DFT results

F_i at the Mo(110)/4H-SiC(0001) interface, 1.22×10¹⁴ per cm²
functional: DFT-HSE06
remark: another sort of site lies lower; the cell has a built-in field; a lone dopant may differ; an idealized interface; the same calculation in r2SCAN failed its lab check on Si and Ge
electron barrier height: 1.80 eV
Schottky barrier height to p-type material, φ$_{Bp}$: 1.34 eV

Ti$_3$Ga/Ge(100) interface
functional: DFT-r2SCAN
interfacial energy γ: 0.21 J/m^2